MgAl$_{2}$GeN$_{4}$ [I$\bar{4}$2m, No. 121], biaxially strained by -1.5% in the (100) plane by SevenNet-0 (machine-learned potential) → E$_{strain}$ 3.634 meV/atom, half-trace of the in-plane stress tensor (compression negative) -3.504 GPa
ordered Sc$_{0.5}$In$_{0.5}$N [P3m1, No. 156], uniaxially strained by -3% along [1$\bar{1}$00] by MS-B86bl → E$_{strain}$ 5.343 meV/atom, uniaxial tensile stress (negative in compression) -3.683 GPa